Computed values

Compound, Case, Functional, Remark, Impurity segregation energy with respect to the substitutional position in bulk Ru (negative = attractive) [eV]
Mn located at the Σ7 (0001) twist grain boundary of hcp Ru, "on a Ru site at a distance of 3.2 Å from the grain boundary plane, 1 solute atom per 1.33 nm² of boundary", r2SCAN, this method missed its lab check, 0.02